Calculated properties

According to r²SCAN, C on O's site near the interface of amorphous SiO2 on β-Ga2O3(-201) (3.2 Å into the β-Ga2O3 from interface 1) (remark: one site in one model; a metastable level in HSE06; includes a wider rearrangement of the stack; an unsure charge correction; its depth differs with its charge; the same calculation in HSE06 missed its lab check) has a transition level above valence band of β-Ga2O3 (+6/+5) of 2.70 eV. At the HSE06 level, O interstitial near the a-Al2O3/β-Ga2O3(-201) interface (4.2 Å into the β-Ga2O3 from interface 1, bonded to 2 O at charge +2, bonded to 3 Ga at charge -2) (remark: one site in one model; a metastable level; not converged with the cell's size; this method missed its lab check) shows a transition level above valence band of β-Ga2O3 (-1/-2) of 2.76 eV, a transition level below conduction band of β-Ga2O3 (-1/-2) of 1.43 eV, a transition level above valence band of amorphous Al2O3 (-1/-2) of 2.07 eV and a transition level below conduction band of amorphous Al2O3 (-1/-2) of 3.37 eV.